## gas-phase abstraction pathway from MoOCl$_{4}$ + H to MoOCl$_{3}$ + HCl
CCSD(T)//ωB97X-D3(BJ) results
remark: the same calculation in ωB97M-V missed its lab check on activation energies; its basis overbinds saddles with such heavy atoms, so the barrier is probably too low
doublet TS enthalpy relative to isolated reactants (T = 298 K): 1.6 kJ mol⁻¹

## the gas-phase dissociative ionization e⁻ + AlF3(NHMe2) → AlF2(NHMe2) + F⁺ + 2 e⁻
PBE0-D3(BJ)//ωB97X-D3(BJ) results
remark: not checked against measurements
thermochemical threshold E$_{th}$(0 K): 24.33 eV

## clean Ag(111) slab, etch step NF3(g) → F (on 3 Ag) + NF2 (near the surface, with no covalent bond to it) (NF3 breaking its N-F bond), cell area 1.15 nm²
r2SCAN+rVV10 results
remark: a structure isn't fully relaxed
transition-state Bader charge of the reacting N atom: 0.79 e
transition-state Bader charge of the reacting F atom: -0.44 e

## CF$_{3}$COOH on beta-Si$_{3}$N$_{4}$ (0001) having 6.0 NH$_{2}$/nm² plus 6.0 NH/nm², coverage 0.67 per nm², reacted: split into C2O2F3 (unbound) and H (on N), 1 O-H bond opened
ωB97M-V//r2SCAN+rVV10 results
remark: not checked against measurements
reactive chemisorption energy, gas-phase reference (negative = exothermic): -1.09 eV